Computed values

[DD-r²SCAN] c-Si, point defect Ni_{Si}, overall spin moment 1 μB when the defect charge is -1, 2 μB when it is -2 (remark: the spin is unsure; such values missed their lab check): full width at half maximum of the emission band at 0 K for hole capture at charge -2 = 0.12 eV
[transition-state theory on rev-vdW-DF2//r²SCAN+rVV10] bare TiN(100) slab, reaction Ru(dmbd)(CO)3 → Ru(dmbd)(CO)2* + CO* (Ru(dmbd)(CO)3 = tricarbonyl(2,3-dimethylbutadiene)ruthenium) at a full inhibitor layer of trimethoxy(propyl)silane (bound by Si(nPr)(OMe)3 → SiC5H13O2* + CH3O*; 1.7 per nm²), 1.78 nm² supercell, gas pressure 10 Pa (remark: not checked against measurements; an unconfirmed saddle; its electronic state is in doubt; the product can fall back, so it assumes a further step that takes 1 s; with estimated vibrations): log10 of the net turnover frequency in s⁻¹ at 150 °C, neglecting competing reactions = -21.5, log10 of the net turnover frequency in s⁻¹ at 250 °C, neglecting competing reactions = -20.5, log10 of the net turnover frequency in s⁻¹ at 350 °C, neglecting competing reactions = -19.8